Q: What does r2SCAN+rVV10 give for the reaction SiCl3* + H* → SiCl2* + HCl(g) (elimination from an adsorbed fragment; the group's Cl leaves with the other site's H, and its Si atom bonds to that site) at two bonded surface atoms (Si-SiCl3 and Si-H) on (110)-oriented Si with an otherwise H-saturated surface (simulation box cross-sectional area: 1.25 nm2) (remark: its k-points omit Γ, so the gap may be too wide)?
A: The highest occupied level of the slab (before the step, relative to vacuum) is -5.64 eV, the lowest unoccupied level of the slab (before the step, relative to vacuum) is -3.57 eV and the highest occupied level of the slab (after the step, with any gaseous product gone, relative to vacuum) is -5.49 eV.

Q: What does r2SCAN+rVV10 give for Ta/N co-doped o-HfO2 (nonpolar Pbcn, Ta on 12.5% of cation sites, N on 6.25% of anion sites) (fully relaxed, single Hf28Ta4O60N4 SQS) (remark: not checked against measurements)?
A: The computed band gap (counting any defect levels) is 4.03 eV.

Task: estimate the DFT (PBEsol) result for oxygen-deficient brookite TiO2 with 1 O vacancy and 1 Ti-site Sr per 16 f.u. (most favorable arrangement found, no external stress) (remark: the same calculation in r2SCAN+rVV10 missed its lab check; the rutile cell is partly reconstructed; the rutile cell can't hold a distortion that may lower it; the brookite cell is partly reconstructed; these methods wrongly put other TiO2 phases below rutile; the brookite cell's phonons weren't tested).
Answer: energy relative to the rutile phase -66.5 meV per formula unit

Task: estimate the r2SCAN meta-GGA result for P at the coincidence interface of Ru(0001) with N-terminated TiN(111) (substituting on the most open Ru site, one solute atom per 1.01 nm², matched at 16:13 surface cells, rotated by 13.9°, TiN strained by 0.3% and 0.3%) (remark: not checked against measurements; an idealized interface, with no sites tried inside the TiN).
Answer: segregation energy from a substitutional site in bulk Ru (negative if bound) -0.23 eV

Q: What does optB88-vdW//rev-vdW-DF2 give for the reaction Zr(N(CH3)2)4* → Zr(N(CH3)2)3* + N(CH3)2* on Si-terminated ZrSi2(021) (axes c < a < b) (remark: the same calculation in rev-vdW-DF2 missed its lab check)?
A: The activation barrier from the adsorbed reactant is 0.33 eV and the energy of the transition state relative to the gas-phase reactant is -2.02 eV.

Q: What does DFT (PBEsol) give for polar orthorhombic (Pca21) HfO2 with Ca on 3.12% of the cation sites and compensating vacancies on 1.56% of the O sites ((111) layer biaxially strained by +2%, one Hf31CaO63 quasirandom cell, no configurational averaging) (remark: not checked against measurements)?
A: The mean static permittivity (at fixed strain) is 24.7, the static permittivity normal to the film (at fixed strain) is 23.2, the mean optical permittivity is 5.06, the static permittivity along the long axis a (at fixed strain) is 21.3, the static permittivity along b (at fixed strain) is 26.8 and the static permittivity along the polar axis c (at fixed strain) is 25.9.

Q: What does r2SCAN ΔSCF give for an O atom (neighbours Ga at 1.96 Å (which has 5 O), Zn at 1.97 Å (4 O), Zn at 1.98 Å (5 O), Zn at 2.06 Å (4 O); 3.55 Å from the defect) at an O vacancy (charge 0; the missing O was bonded to 1 In, 1 Ga and 2 Zn; nearest metals Ga at 1.4 Å, Zn at 1.4 Å, In at 2.5 Å, Zn at 2.7 Å and Zn at 3.4 Å) in amorphous indium gallium zinc oxide with an atomic ratio of In:Ga:Zn = 1:3:2 (remark: not checked against measurements; a learned potential made the glass)?
A: The core-level O 1s binding-energy shift (relative to its element's mean in the defect-free film) is -0.57 eV.

Q: What does rev-vdW-DF2//r2SCAN+rVV10 give for the etch step (*N)3Si(NH2) + HF(g) + HF(g) → (*N)2SiF(NH2) + *NH + HF(g) (HF breaking the Si-N back bond, with a second HF as the proton's relay) on NH2/NH-terminated β-Si3N4(10-10) (4.5 NH2/nm², 4.5 NH/nm²) (simulation box with 1.32 nm² in-plane area) (remark: r2SCAN+rVV10 missed its lab check on barriers; a higher saddle may lie on the way; a lower path may exist; the saddle covers only a later part of the step; the saddle covers only part of the step)?
A: The reverse barrier (from the adsorbed products) is 1.36 eV.

Task: estimate the ωB97M-V/SMD//B3LYP-D4 result for the attack of aqueous HF on GeH2(SiH3)–H (molecular model of SiGe) with Ge–H bond rupture (direct reaction in 1 M etchant without forming an adduct, 3 extra explicit solvent waters) (remark: this method missed its lab check; the change with temperature is unreliable; ωB97M-V's barriers for Ge and SiGe are far above those from measured etch rates).
Answer: Gibbs energy barrier at 80 °C (largest rise from the reactants or any minimum reached first) 155.4 kJ/mol and log10 of the Eyring rate per bond in s⁻¹ (80 °C, 1 mol/L of etchant) -10.1

Task: estimate the PBE0-D3(BJ)//ωB97X-D3(BJ) result for the gas-phase reaction HfCpCl3 + Si(OH)2(OSiH3)2 → Hf(OSi(OH)(OSiH3)2)CpCl2 + HCl (second reactant: a molecular model of a geminal silanol; surface modeled: silica) (remark: not checked against measurements; the saddle lies below the separated products).
Answer: activation enthalpy at 298 K (from separated reactants, singlet path) -8.5 kJ/mol

Q: What does PBEsol on HSE06 geometries give for a substitutional C impurity at the Si site adjacent to a Si-site vacancy in zinc blende SiGe (an ordered alloy, charge +1, spin 1/2, about Cs symmetry, nucleus: C with 4 Ge at 2.07 to 2.09 Å, part of the defect, 2.07 Å from the atom with the most spin) (remark: sensitive to the k-mesh)?
A: The isotropic ¹³C hyperfine coupling a is 24.5 MHz, the axial ¹³C hyperfine coupling b (A∥ = a + 2b) is 4.34 MHz and the net spin on the atom (in its Voronoi cell) is 0.050 electrons.

Task: estimate the RPBE result for NiAl (Pm-3m) (in compression along [110], other stresses relaxed) (remark: not checked against measurements).
Answer: ideal compressive strength (first peak of the true stress) 14.3 GPa and engineering compressive strain at the peak stress 13 %

Q: What does B2GP-PLYP-D3(BJ)//ωB97X-D3(BJ) give for the gas-phase dissociative ionization e⁻ + HfF4(OMe2) → HfF4 + Me2O⁺ + 2 e⁻ (remark: not checked against measurements)?
A: The thermochemical threshold energy at 0 K is 10.80 eV.

Task: estimate the r2SCAN meta-GGA result for β-Ga2O3:Br (C2/m) with [Br] = 3.2×10²¹ cm⁻³ (5.56% of the O sites) (periodic array of neutral dopants, site beside 3 Ga (1 of them tetrahedral), at the undoped r2SCAN lattice, no spin-orbit coupling) (remark: the same calculation in HSE06 missed its lab check; forms that distort the whole host were lower).
Answer: rise of the absorption edge (undoped host with as many electrons in rigid bands) 1.910 eV, optical effective mass (undoped host with as many electrons in rigid bands) 0.593 m_e and unscreened plasma energy (undoped host with as many electrons in rigid bands) 2.72 eV

Q: What does HSE06 on r2SCAN geometries give for an O atom (bonded to 2 Ga and 1 Zn; 3.84 Å from the defect) at an O vacancy holding two H (charge +2; as one H on metal and a hydroxyl; the missing O was bonded to 2 In and 2 Ga; nearest metals Ga at 1.8 Å, Ga at 2.2 Å, In at 2.4 Å, In at 2.5 Å and Zn at 3.5 Å) in amorphous indium gallium zinc oxide with an atomic ratio of In:Ga:Zn = 4:2:3 (remark: such values missed their lab check; a learned potential made the glass)?
A: The quadrupole coupling C_Q of ¹⁷O is 4.45 MHz.

Q: What does transition-state theory on optB88-vdW//r2SCAN+rVV10 give for WCl5 adsorbed on a full inhibitor layer of acetic acid (bound by AcOH + OH* → C2H3O2* + H2O; 3.4 per nm²) on a-SiO2 with an OH site density of 4.1 sites/nm² (at a gas pressure of 10 Pa, in a 1.45 nm² simulation cell) (remark: not checked against measurements; one patch of a glass that a learned potential made; the slab has a lower form; with estimated vibrations)?
A: The log10 of the equilibrium fractional coverage by the intact molecule, ignoring reactions (400 °C) is -3.9.

Task: estimate the RPBE ΔSCF on r2SCAN+rVV10 geometries result for a C atom (bonded to O and W; one of 4 alike) of intact adsorbed W(CO)6 on bare Ir(111) surface (θ = 0.98 nm⁻²) (remark: its lab check passed, but had no case like this; at best metastable, as a reacted form is lower).
Answer: core-level C 1s binding energy (from the Fermi level, calibrated to one measured line) 285.78 eV

Task: estimate the r2SCAN meta-GGA result for an extra Cu atom in amorphous W39Si23N38 (relaxed from the largest voids, mean over sites) (remark: a learned potential made the glass).
Answer: Bader charge of Cu (at the easiest hop's saddle) 0.36 e, Bader volume of Cu (at the easiest hop's saddle) 12.9 Å³, magnetic moment of Cu (at the easiest hop's saddle) 0.0 μB and distance from Cu to its nearest atom (at the easiest hop's saddle) 1.96 Å

Q: What does ωB97M-V/C-PCM//B3LYP-D4 give for the aqueous cleavage of the Si-O bond of SiF2-O in the ring SiF2O(SiH2O) (a cluster model of strained SiO2) by acid hydrolysis with H3O⁺ (associative pathway, 3 additional explicit waters, etchant concentration 1 mol/L) (remark: this method missed its lab check; rough, as its top isn't a saddle; probably too high, as the hydronium must stay beside the bond)?
A: The Gibbs energy barrier at 25 °C (largest rise from the reactants or any minimum reached first) is 38.8 kJ/mol and the log10 of the Eyring rate per bond in s⁻¹ (25 °C, 1 mol/L of etchant) is 6.0.

Task: estimate the PBE0-D3(BJ) result for gaseous TaF5(OMe2).
Answer: shortest Ta-F distance (centre to ligand) 1.842 Å, longest Ta-F distance (centre to ligand) 1.880 Å, Ta-O distance (centre to ligand) 2.236 Å, intrinsic atomic orbital charge on the central Ta 2.21 e and Bader charge on the central Ta 3.28 e

Task: estimate the rev-vdW-DF2 result for the reaction cyclo[C(CH2CH3)(Si)CHCHCHCH]* → (EtCp)* + Si* on Ru/Si-terminated CsCl-type RuSi(110) (remark: not checked against measurements).
Answer: reaction energy (each species adsorbed separately) 0.14 eV

Task: estimate the r2SCAN meta-GGA result for Ti_Al at the (110) APB in cubic IrAl (Pm-3m) (shift vector 1/2[1-11], laterally offset from the ideal fault structure) (remark: not checked against measurements).
Answer: segregation energy (on the site nearest the fault plane, negative if bound) -0.377 eV

Task: estimate the RPBE//rev-vdW-DF2 result for AlCp adsorbed on Al/Sc-terminated Al3Sc(111) (remark: the same calculation in rev-vdW-DF2 missed its lab check).
Answer: formation energy (against AlCp(g)) -1.24 eV and formation energy (against Al(s), CH4(g) and H2(g)) 5.98 eV

Task: estimate the rev-vdW-DF2 on r2SCAN+rVV10 geometries result for the reaction Si-O + H2O → Si-OH + H-O of one molecule with one Si-O bond in amorphous carbon-doped silicon oxide (SiCOH) with a methyl/Si molar ratio of two thirds (represented by Si27C18O45H54) (site selected as typical, Si–O distance 1.62 Å, first shell of 3 O and 1 C for the attacked Si and 2 Si for the leaving O, Si–O–Si = 150°) (remark: not checked against measurements; the glass is a bond-switching model).
Answer: energy of the molecule beside the bond before it reacts (relative to the free gas and the empty glass) -0.22 eV